DFT results

InGa7O12 (P-1) by r²SCANh -> formation energy -2.07 eV per atom
CaY2O4 (Fd-3m) by r²SCAN -> lattice thermal conductivity in its best direction at 300 K by the Boltzmann equation in r2SCAN 16.72 W/(m K), rise in the lattice thermal conductivity in r2SCAN at 300 K with one isotope of each element 0.22 %
YCu3Te3 (R-3), (11-23) surface by r²SCAN -> surface energy 0.24 J/m²
Ti3Ga2Al3 (Pmmm) by r²SCAN -> net magnetic moment 0.00 μB per atom
Ca2HfO4 (P42/ncm) by r²SCAN -> volume 13.9 Å³ per atom
Ho3ScO6 (R-3), (21-34) surface by r²SCAN+rVV10 (remark: 4f levels left out) -> ionization potential 5.01 eV
Ge2Se3 (P-3m1) by rev-vdW-DF2 -> net magnetic moment 0.00 μB per atom
CrNi6In (P4/mmm) by r²SCAN -> formation energy -0.01 eV per atom
Sn3GeO8 (Immm) by r²SCAN, quasi-harmonic to first order -> thermal expansion along c at 300 K by r2SCAN 5.2 10⁻⁶/K
Hf2Mn3Ge (P63/mmc) by r²SCAN -> bulk modulus 98 GPa
Sc2Zr2O7 (C2/m), (001)-oriented surface by r²SCAN -> surface energy 1.04 J/m²
Th6Cd23 (Fm-3m) by r²SCAN, Reuss's bound at 300 K -> Reuss bulk modulus at 300 K by r2SCAN 65.9 GPa